Within r2SCAN, Ga3SiCN3 in Pm, #6 is found to have a computed bandgap energy of 3.01 eV.